Simulation summary

Crystal; Case; Functional; Remark; Average Br–Zr ICOHP of added Br bonded to 2 Zr [eV]; Mean BO(Br–Zr) by ICOBI, added Br bonded to 2 Zr
(1̄11) surface of monoclinic ZrO₂, bare at first, after ligand exchange of 6.8 O per nm² at a ratio of 2 Br per O; 1.33 nm² supercell; r2SCAN+rVV10; "a rebuilt layer, which a real surface needn't reach; from a provisional projection"; -2.87; 0.52